DFT (PBE) run on CoIrNi2Si4 (P2_1/m) finished: mean Ir–neighbor distance (10 nearest neighbors) = 2.570 angstrom
DFT (PBEsol) run on IrPtCo2Ni4Si8 (Cm) finished: mean Ir–neighbor distance (10 nearest neighbors) = 2.544 angstrom, mean Pt–neighbor distance (10 nearest neighbors) = 2.561 angstrom